First-principles data

Calculations on niobium hemicarbide (Nb2C) (space group P-3m1) with DFT (PBEsol) yield a mean density of states in a window of roughly ±0.4 eV centred on E_F of 0.510 states/eV per atom and a highest Γ-point phonon frequency of the simulation cell of 648.7 cm^-1. With BEEF-vdW, we obtain for Ba2SrCa7Cd2 (space group I4mm) a mean density of states in a window of roughly ±0.4 eV centred on E_F of 1.212 states/eV per atom.